Computed values

Crystal	Space group	System	Functional	Remark	Result
(100) orthorhombic NiTiSi2 surface	Pmmn	3.8 Å thick film	DFT-PBE	-	electronic DOS in a window of about ±0.2 eV centered on the Fermi energy 0.748 states/eV per atom
(11-20) trigonal Al3PtIr surface	P3m1	8.4 Å thick film	DFT-PBE	-	electronic DOS in a window of about ±0.2 eV centered on the Fermi energy 0.478 states/eV per atom
(110) tetragonal CuIr surface	P4/mmm	3.8 Å thick film	DFT-r2SCAN	-	electronic DOS in a window of about ±0.2 eV centered on the Fermi energy 2.451 states/eV per atom
orthorhombic Zr2HfN3	Immm	-	DFT-PBEsol	-	electronic DOS in a window of about ±0.2 eV centered on the Fermi energy 0.318 states/eV per atom
V2CO	R-3m	-	DFT-PBE	-	electronic DOS in a window of about ±0.2 eV centered on the Fermi energy 0.498 states/eV per atom; average band velocity magnitude at EF 4.173 10⁵ m/s
TiN (titanium nitride)	-	-	DFT-r2SCAN	-	electronic DOS in a window of about ±0.2 eV centered on the Fermi energy 0.397 states/eV per atom; average band velocity magnitude at EF 7.454 10⁵ m/s
(001) η-Sn4Au surface	Ccce	6.4 Å thick film	DFT-PBE	-	electronic DOS in a window of about ±0.2 eV centered on the Fermi energy 0.393 states/eV per atom
1T-NbS2	P-3m1	sheet, 2 layers	DFT-r2SCAN	-	electronic DOS in a window of about ±0.2 eV centered on the Fermi energy 0.564 states/eV per atom
monoclinic TaHf3S3Se5	Pm	atomically thin sheet, thickness 1 layer	vdW-DF-cx	-	electronic DOS in a window of about ±0.2 eV centered on the Fermi energy 0.297 states/eV per atom
(0001) hcp gadolinium surface	-	8.7 Å thick film	WC	doubtful	electronic DOS in a window of about ±0.2 eV centered on the Fermi energy 3.329 states/eV per atom; spin polarisation near the Fermi level -27.40 %
CaSi2 (calcium disilicide)	-	(11-20) surface slab, approximately 8 Å thick, with Ba on the outermost Ca sites	DFT-PBE	-	electronic DOS in a window of about ±0.2 eV centered on the Fermi energy 0.347 states/eV per atom
(010) orthorhombic HfTi2CN2 surface	Imm2	6.5 Å thick film	BLYP	-	electronic DOS in a window of about ±0.2 eV centered on the Fermi energy 0.350 states/eV per atom